First-principles data

orthorhombic SnRhCuS₄ (Imma, No. 74) by r2SCAN with spin–orbit coupling (remark: The undoped crystal's own electrons and holes change the coefficient by 10 μV/K or more up to 10¹⁸ per cm³ at 600 K and up to 10¹⁹ at 900 K, and the second set's often at heavier doping and lower temperature too. Those values, of which some even have their sign reversed, hang on the gap, and on giving electrons and holes the same relaxation time. r2SCAN usually makes a gap too narrow. HSE06 gives these bands a gap of 1.55 eV) => Seebeck coefficient along a at zero doping and T = 600 K -160 μV/K, Seebeck coefficient along a at zero doping and T = 900 K -232 μV/K, intrinsic b-axis thermopower at 600 K -637 μV/K, intrinsic b-axis thermopower at 900 K -469 μV/K, intrinsic Seebeck coefficient along the c axis at 600 K -504 μV/K, intrinsic Seebeck coefficient along the c axis at 900 K -384 μV/K